We ran r²SCAN+U+rVV10 on Tl2CoBr2F2 (C2/m) and found that its hole DOS effective mass is 1.8 m_e, its effective density of states in the valence band at room temperature is 5.9e+19 per cm³ and its energy separation to the next valence band of the same spin is 0.10 eV.

We ran r²SCAN on Mg2Pd3Ga (Cmmm) and found that its L* is 81, its colour parameter a* is 4, its b* is 18 and its chroma (C*_ab) is 19.

We ran HSE06 on Th4NpS10 (I4/m) and found that its calculated E_gap is 2.39 eV.

We ran r²SCAN on Sc2CrRu3 (P63/mmc) and found that its ΔH_f is -0.34 eV/atom.